F-43m CdS(111)A with a P-3m1 ZrTe2(0001) overlayer
functional: r2SCAN+rVV10
remark: this method failed a lab check: work of separation
work of separation: 0.38 J/m²

Sr(001)/Li2O(111) (antifluorite structure)
functional: r2SCAN+rVV10
remark: this method failed a lab check: a work of adhesion's change between two substrates
work of separation: 0.26 J/m²
work of adhesion (at most twice the metal's surface energy): 0.26 J/m²
contact angle: 113 degrees

CuZn(110)/TiB(101) (FeB structure)
functional: r2SCAN+rVV10
work of separation: 3.04 J/m²
work of adhesion (at most twice the metal's surface energy): 3.04 J/m²
contact angle: 28 degrees
spacing: 1.53 Å

Sb(0001)/PbF2(111) (fluorite structure)
functional: r2SCAN+rVV10
remark: this method failed a lab check: a work of adhesion's change between two substrates
work of separation: 0.25 J/m²
work of adhesion (at most twice the metal's surface energy): 0.25 J/m²

AgMg(110)/TiN(110) (rock salt structure)
functional: r2SCAN+rVV10
work of separation: 2.58 J/m²
work of adhesion (at most twice the metal's surface energy): 2.18 J/m²
contact angle: 0 degrees
spacing: 1.94 Å

Pm-3m SmRh(100) with a Cmcm TiSi2(010) overlayer
functional: r2SCAN+rVV10
work of separation: 5.17 J/m²
shortest distance across: 2.37 Å
contact potential: 1.11 eV

P6/mmm TiB2(10-12) on I-42m Ag2BaGeS4(001)
functional: r2SCAN+rVV10
remark: this method failed a lab check: work of separation
work of separation: 2.32 J/m²

C2/c Y2GeO5(20-1) on P21/c La2SiO5(010)
functional: r2SCAN+rVV10
work of separation: 1.90 J/m²
shortest distance across: 2.24 Å
interface dipole: 0.35 eV

Fm-3m LaMg3(100) with a P21/m HfTe3(001) overlayer
functional: r2SCAN+rVV10
work of separation: 1.50 J/m²
shortest distance across: 2.79 Å
contact potential: 1.74 eV

F-43m GaSb(110) with an I41/amd ZrSiO4(100) overlayer
functional: r2SCAN+rVV10
work of separation: 0.78 J/m²
shortest distance across: 2.00 Å
interface dipole: -0.20 eV

P63/mmc K3Bi(0001) with a P63/mmc MoS2(0001) overlayer
functional: r2SCAN+rVV10
work of separation: 0.45 J/m²
shortest distance across: 3.13 Å
interface dipole: 2.24 eV

R-3 CaSnO3(10-14) with an I4/mmm BaO2(001) overlayer
functional: r2SCAN+rVV10
work of separation: 0.67 J/m²
shortest distance across: 2.36 Å
interface dipole: -1.18 eV

P2/c InTaO4(11-1) with a P2/c LuTaO4(11-1) overlayer
functional: r2SCAN+rVV10
work of separation: 2.61 J/m²
shortest distance across: 1.98 Å
interface dipole: -0.03 eV

P6/mmm SrAg5(0001) on Fm-3m CaF2(111)
functional: r2SCAN+rVV10
remark: this method failed a lab check: work of separation
work of separation: 0.48 J/m²

Re(0001) on MoSi2(110) (molybdenum disilicide structure)
functional: r2SCAN+rVV10
work of separation: 5.24 J/m²
work of adhesion (at most twice the metal's surface energy): 5.24 J/m²
contact angle: 51 degrees
spacing: 2.18 Å

P-3m1 Ge2Sb2Te5(0001) on Pnma GeSe(001)
functional: r2SCAN+rVV10
work of separation: 0.26 J/m²
shortest distance across: 3.20 Å
interface dipole: -0.05 eV